the study of a defect (r2SCAN, against HSE06's band edges) predicts that Ca on Al's site in Al4C2SeS (space group I-4) has a formation energy of the defect with the Fermi level at mid-gap, under growth conditions that favour it of 4.43 eV.